Ti3Mo2Zn (space group Cmmm, no. 65) was studied in DFT-HSE06, where its density of states within about 0.2 eV of the Fermi energy equals 0.636 states/eV per atom.
RuO4 (space group I-42m, no. 121) was studied in vdW-DF-C09, where its mean atomic volume equals 14.6 Å3/atom.
Within MACE-MPA-0 (machine-learned potential), Ge4SnSi2C (space group Pm) (remark: doubtful: it relaxed to a cell whose proportions differ from the given one's by over 8%) is found to have a polycrystalline longitudinal elastic wave velocity vl of 4.465 km s⁻¹, a S-wave velocity of the polycrystalline material of 2.172 km s⁻¹ and a ΘD (elastic) of 266.4 K.
Within DFT-HSE06, AgGaSeTe (space group Cc) (at 1.5 GPa) is found to have a calculated band gap of 1.33 eV.
LaAgPdIn (space group R3m, no. 160) was studied in PET-OMat-S (machine-learned potential) (remark: without LO-TO splitting), where its ω_max(Γ) equals 155 cm^-1.
Hf2PdSi2 (space group Immm, no. 71) was studied in DFT-PBEsol, where its mean atomic volume equals 16.2 Å3/atom.
Ge2Si (space group I-4m2, no. 119) was studied in vdW-DF-cx, where its mean atomic volume equals 22.6 Å3/atom.
Within DFT-r2SCAN, Ca2FeCo3Si2P2 (space group C2, no. 5) is found to have an average distance from Co to its 4 nearest neighbors of 2.234 Å and an average distance from Fe to its 4 nearest neighbors of 2.211 Å.
InGaZnO4 (space group R3m, no. 160) was studied in DFT-PBEsol, where its mean atomic volume equals 11.7 Å3/atom.
Within DFT-HSE06, Mg2NiO3 (space group Immm, no. 71) (uniaxial strain ∥ [100]: -1.5%, transverse dimensions constant) is found to have a calculated band gap of 5.27 eV.
Rb2AgRhH6 (space group P-3m1, no. 164) (under biaxial strain of -1.5% in the (0001) plane) was studied in mBEEF, where its mean atomic volume equals 16.4 Å3/atom.
Within DFT-HSE06, CsK2Cu3As2 (space group R-3m, no. 166) (P = 8 GPa) is found to have a mean atomic volume of 21.8 Å3/atom.
Within MS1, MgLa2 (space group Cmcm) (+1% biaxial strain in the (001) plane) is found to have a density of states within about 0.2 eV of the Fermi energy of 1.116 states/eV per atom.
LaScPS (space group R3m, no. 160) was studied in rMS-RPBEl, where its formation enthalpy equals -1.80 eV atom⁻¹.
Within DFT-PBEsol, Ca2HfVSb4 (space group P2/m, no. 10) is found to have a mean atomic volume of 25.8 Å3/atom.
Sc2ZrAg3 (space group P4/mmm) was studied in DFT-PBEsol, where its mean atomic volume equals 19.3 Å3/atom.
Mg3HgTe4 (space group P-43m) (at 4 GPa) was studied in PBEsol+D3, where its calculated Eg^dir equals 1.642 eV.
Ga3B4P7 (space group I-4m2, no. 119) (under biaxial strain of -1% in the (100) plane) was studied in MACE-MPA-0 (machine-learned potential), where its elastic strain energy equals 2.022 meV per atom and its mean in-plane stress σ∥ (positive = tensile) equals -2.191 GPa.
Within PET-OMAD-S (machine-learned potential), ZnHgS2 (space group Pmn2_1, no. 31) (under biaxial strain of +1.5% in the (001) plane) (remark: without LO-TO splitting) is found to have an ω_max(Γ) of 316 cm^-1.
Within DFT (LDA), Zr3Se2SH3Cl3 (space group Cm, no. 8) (remark: doubtful) is found to have a CBM effective mass of 0.81 m₀.
Within PET-MAD-S 1.6 (machine-learned potential), RuIr2Si2 (space group P-3m1, no. 164) is found to have a formation enthalpy of -0.57 eV atom⁻¹.
Within GLLB-SC, MgZn3S2Te2 (space group C2) (-1.6% uniaxial strain along [100]) is found to have a calculated band gap of 2.75 eV.
Within B3LYP, FrCsPb2F6 (space group Fm-3m, no. 225) (under biaxial strain of -1.6% in the (111) plane) is found to have a softest optical mode frequency at q = 0 (negative if unstable) of -59.05 cm^-1.
AcGaF6 (space group R-3m, no. 166) (P = 8 GPa) was studied in DFT-HSE06, where its calculated band gap equals 9.04 eV.
Ba2IrCu (space group R3m, no. 160) was studied in SevenNet-0 (machine-learned potential), where its formation enthalpy equals -0.24 eV atom⁻¹.
Cu2Sb (space group Fm-3m, no. 225) was studied in DFT-PBEsol, where its density of states within about 0.2 eV of the Fermi energy equals 0.360 states/eV per atom and its average electron speed at the Fermi level equals 9.364 10⁵ m/s.
TeAsBr (space group P6_3mc, no. 186) was studied in DFT (LDA) (remark: doubtful), where its static dielectric constant ε0 equals 34.5.
Within DFT (LDA), anti-Ruddlesden–Popper Ca4As2O is found to have a mean atomic volume of 21.4 Å3/atom.
Cs2KMoF6 (space group Fm-3m) was studied in DFT-HSE06, where its calculated band gap equals 4.14 eV.
Hf2GaZn3 (space group R-3m, no. 166) was studied in DFT-r2SCAN, where its mean atomic volume equals 16.2 Å3/atom.
Within DFT-r2SCAN, Sc3Bi2Se (space group Immm, no. 71) is found to have a density of states within about 0.2 eV of the Fermi energy of 0.415 states/eV per atom.
Ca3LaFe4C4 (space group I4mm, no. 107) (under biaxial strain of -1.5% in the (100) plane) was studied in DFT-PBEsol, where its density of states within about 0.4 eV of the Fermi energy equals 0.788 states/eV per atom, its elastic strain energy equals 4.013 meV per atom and its mean in-plane stress σ∥ (positive = tensile) equals -2.709 GPa.